a rearranged configuration of the OH-covered amorphous InGaZnO4 surface after exchange of 5.2 OH groups per nm² for F (A = 1.16 nm² per surface cell) was studied in r2SCAN+rVV10 (remark: one patch of a glass that a learned potential made), where its mean Bader charge before the modification (surface Zn bonded to 1 F of the added atoms) equals 1.34 e, its mean Bader charge after the modification (surface Zn bonded to 1 F of the added atoms) equals 1.37 e, its mean length of the intact back bonds to O before the modification (surface Zn bonded to 1 F of the added atoms) equals 2.017 Å and its mean length of the intact back bonds to O after the modification (surface Zn bonded to 1 F of the added atoms) equals 2.003 Å.

Within rev-vdW-DF2, the band of the rock of CH3 bonded to Si (mixed with the bend of OH bonded to Si; antisymmetric Si-C stretch of CH3 bonded to Si; the highest in wavenumber of 3 such; 11 modes per cell) on amorphous SiO2 with 2.1 OSiMe3 and 2.1 OH per nm² (1.5 nm² cell) (remark: such values missed their lab check in r2SCAN+rVV10; one small patch, and a learned potential made the glass) is found to have a harmonic wavenumber (intensity-weighted mean) of 848 cm-1.